DFT results

| Formula | Case | Functional | Electron work function [eV] |
|---|---|---|---|
| Fe₂Ge | (101̄0) surface slab, about 11 Å thick, with Ni for the outermost Fe | r²SCAN | 4.7 |